First-principles data

Formula	Symmetry	Theory	High-frequency dielectric constant ε∞ (r2SCAN)
BeMgSi2As4	I-4, No. 82	r2SCAN	9.39
PmHO	R-3m, No. 166	r2SCAN	4.49